First-principles data

BiTa3Nb15Sb10HTe31 (#8), spin-restricted
functional: r2SCAN+rVV10
volume: 23.7 Å³/atom

Tl2Ba5Fe5(SO4)12 (P-1)
functional: r2SCAN+U
volume: 13.9 Å³/atom

Zn12Sn5Si7N24 (P1)
functional: r2SCAN meta-GGA
volume: 11.5 Å³/atom

ordered GeTe0.4S1.6 (#81)
functional: r2SCAN meta-GGA
volume: 37.7 Å³/atom

Ba4V2O8Te (#122)
functional: r2SCAN meta-GGA
volume: 22.2 Å³/atom

Co4Ni5Zn (#65)
functional: r2SCAN meta-GGA
volume: 10.8 Å³/atom

HfTa2B2C2 (P-6m2)
functional: r2SCAN meta-GGA
volume: 10.6 Å³/atom

V14Cd3C7 (#164)
functional: r2SCAN meta-GGA
volume: 12.0 Å³/atom